Task: estimate the r2SCAN+rVV10 result for BaPt3ZnSi4 (space group Cmcm).
Answer: magnetic moment 0.00 μB/atom

Q: What does r2SCAN meta-GGA give for CsRbTc2Br6 (space group Fm-3m)?
A: The magnetic moment is 0.00 μB/atom.

Q: What does r2SCAN+rVV10 give for RhSbSe3 (space group Pnma, no. 62)?
A: The magnetic moment is 0.00 μB/atom.

Q: What does r2SCAN meta-GGA give for Mg2NbNi2As3 (space group Imm2)?
A: The magnetic moment is 0.00 μB/atom.

Q: What does DFT (PBE) give for Ga6Y (space group P4/nbm, no. 125)?
A: The magnetic moment is 0.00 μB/atom.

Q: What does r2SCAN meta-GGA give for lithium tetrahydroberyllate (Li2BeH4) (space group Fd-3m, no. 227)?
A: The magnetic moment is 0.00 μB/atom.

Task: estimate the r2SCAN meta-GGA result for Mn2Cu7O8 (space group P-1, no. 2).
Answer: magnetic moment 0.00 μB/atom

Task: estimate the r2SCAN+rVV10 result for Pb2SeCl2 (space group P-3m1, no. 164).
Answer: magnetic moment 0.00 μB/atom

Q: What does HSE06 hybrid DFT give for ZnCaGe (space group Pnma, no. 62)?
A: The magnetic moment is 0.00 μB/atom.

Q: What does r2SCAN meta-GGA give for Fe2BaNaO6 (space group P4/mmm, no. 123)?
A: The magnetic moment is 0.78 μB/atom.

Q: What does r2SCAN+U give for MnInO3 (space group Pnma)?
A: The magnetic moment is 0.80 μB/atom.

Q: What does r2SCAN meta-GGA give for Pa3Ba2Cs3O11 (space group P4/mmm, no. 123)?
A: The magnetic moment is 0.00 μB/atom.